{"compound": "Al-Zn compound AlZn3", "space_group": "No. 194", "method": "SevenNet-0 (machine-learned potential)", "Debye temperature derived from elastic moduli [K]": 195.6}
{"compound": "ScInN2 (scandium indium nitride)", "space_group": "No. 10", "system": "C dopant on a N site (site 3 of 4), 1 out of 12", "method": "r2SCAN meta-GGA", "computed max. energy gap near EF [eV]": 1.319, "computed HOMO-LUMO gap [eV]": 0.000}
{"compound": "WVS4 (tungsten vanadium sulfide)", "space_group": "No. 187", "system": "Br dopant on a S site (next to 3 V), x_Br = 6.25%", "method": "PBE+D3(BJ)", "electronic DOS in a window of about ±0.4 eV centered on the Fermi energy [states/eV per atom]": 0.317, "total magnetic moment per cell [μ_B]": 0.001, "maximum site-projected spin moment [μ_B]": 0.000}
{"compound": "CoNiSi4 (cobalt nickel silicide)", "space_group": "No. 166", "system": "(11-20) face, 3.8 Å thin film", "method": "r2SCAN meta-GGA", "remark": "doubtful: it includes the strain energy of another functional's geometry", "γ_surf [J/m2]": 1.68}
{"compound": "(11-20) CeBaO2F2 surface", "space_group": "No. 160", "system": "4.1 Å thin film", "method": "PBE+U", "γ_surf [J/m2]": 0.41}
{"compound": "GaAl2N3 (gallium aluminum nitride)", "space_group": "No. 8", "method": "DFT (PBE)", "a [Å]": 11.57, "b-axis lattice constant [Å]": 3.157, "lattice parameter c [Å]": 7.475}
{"compound": "(001) GeSiO4 surface", "space_group": "No. 4", "system": "21.1 Å thin film", "method": "HSE06@PBE", "ionization energy [eV]": 9.51}
{"compound": "V-Ir compound VIr3", "space_group": "No. 139", "system": "(100) face, 5.7 Å thin film", "method": "DFT (PBEsol)", "⟨dNN⟩ [Å]": 2.590, "extent of the slab's atomic coordinates along the surface normal [Å]": 3.656, "min. internuclear distance [Å]": 2.566}